[r²SCAN] Si6 Ta3 V7(512̄) surface (space group Cm): surface energy = 2.63 J/m²
[LDA] Ca1 Y5 (space group Cm): shear modulus = 22 GPa, Young's modulus = 55 GPa